Task: estimate the rev-vdW-DF2 with spin-orbit coupling result for a bilayer of α-In2Se3-type Ga2Te3 (fourfold side down) in AbBcA BaAcB stacking (site order: bottom to top, uppercase = anion) (remark: not checked against measurements; rough, as the gap is nearly or fully closed; a layer's own planes slip at some shifts, so it may keep its form only by symmetry).
Answer: valence band maximum relative to the vacuum above (at Γ) -5.158 eV, share of the valence band maximum on layer 1 from the bottom 1 %, share of the valence band maximum on layer 2 from the bottom 99 %, conduction band minimum relative to the vacuum above (at M) -5.271 eV, share of the conduction band minimum on layer 1 from the bottom 61 % and share of the conduction band minimum on layer 2 from the bottom 39 %

Task: estimate the HSE06 result for a hafnium–germanium defect pair (Hf_Al–Ge_Al) in sapphire (aluminum(III) oxide) (charge +1, spin 1/2, about C3 symmetry, nucleus: Al with 6 O at 1.83 to 2.05 Å, 2.92 Å from the atom with the most spin, mean of 3 alike) (remark: this charge is never the stable one; the isotropic part lacks core polarization).
Answer: isotropic ²⁷Al hyperfine coupling a -4.19 MHz and axial ²⁷Al hyperfine coupling b (A∥ = a + 2b) 0.48 MHz